{"compound": "Ba2P7Br", "space_group": "P21/m", "system": "neutral P vacancy (site 3 of 5), 40-atom cell", "method": "HSE06 hybrid DFT", "theoretical largest energy gap near the Fermi level [eV]": 1.226, "theoretical E_gap (HOMO-LUMO) [eV]": 0.723, "net spin magnetisation per cell [μB]": 1, "largest single-site spin moment (m_max) [μB]": 0.101}
{"compound": "ordered In0.6Al0.4Sb", "space_group": "R3m", "system": "Ga atom occupying an Al lattice site (Ga_{Al}) (site 2 of 2), on 1 of 8 sublattice sites", "method": "HSE06 hybrid DFT", "theoretical largest energy gap near the Fermi level [eV]": 0.798, "theoretical E_gap (HOMO-LUMO) [eV]": 0.798}
{"compound": "AgP3O8(110) slab", "space_group": "C2/m", "system": "4.1 Å thin film", "method": "HSE06 hybrid DFT", "electron affinity (EA) [eV]": 3.08}
{"compound": "SrVCoP2(100) slab", "space_group": "I-4m2", "system": "7.6 Å thin film", "method": "WC", "total magnetic moment per atom [μ_B/atom]": 0.13}
{"compound": "Sc2Rh5B2Si", "space_group": "P4/mbm", "system": "Ge atom occupying a Si lattice site (Ge_{Si}), on 1 of 4 sublattice sites", "method": "DFT (PBEsol)", "electronic density of states near the Fermi level (within about 0.4 eV) [states/eV per atom]": 0.269}
{"compound": "ordered W0.5Mo0.5", "space_group": "Amm2", "system": "neutral Mo vacancy (V_{Mo}) (site 1 of 3), 36-atom supercell", "method": "WC", "remark": "doubtful", "electronic density of states near the Fermi level (within about 0.4 eV) [states/eV per atom]": 0.558}
{"compound": "Mg5Zn2In", "space_group": "Fmmm", "system": "neutral O interstitial defect (O_{i}), 32-atom supercell", "method": "r2SCAN meta-GGA", "largest displacement of a host atom [Å]": 0.204}
{"compound": "SnGe3Si10", "space_group": "R3m", "method": "DFT (PBEsol)", "electronic density of states near the Fermi level (within about 0.4 eV) [states/eV per atom]": 0.106}
{"compound": "ordered Ge0.75Si0.25C", "space_group": "P-6m2", "system": "neutral Ge vacancy (V_{Ge}) (site 2 of 2), 32-atom supercell, elemental reference states", "method": "r²SCAN+D3(BJ)", "formation energy [eV]": 5.06}
{"compound": "MgTi2Nb", "space_group": "P4/mmm", "system": "Zr substituting for Ti, 1 in 16", "method": "PBEsol+DMFT", "highest long-lived on-site d-electron moment in the paramagnetic (PM) phase [μB]": 0.243, "largest instantaneous d-electron local moment [μB]": 1.766}
{"compound": "Hf2RhAl3", "space_group": "R-3m", "system": "neutral antisite Al on the Rh sublattice (Al_{Rh}), 24-atom supercell", "method": "r2SCAN meta-GGA", "average nearest-neighbor outward relaxation at the defect site [Å]": 0.074, "largest displacement of a host atom [Å]": 0.078}
{"compound": "Nb2Ru2Au", "space_group": "P4/mbm", "system": "Pt atom occupying an Au lattice site (Pt_{Au}), on 1 of 6 sublattice sites", "method": "r²SCAN+rVV10", "substitutional energy [eV]": -0.56}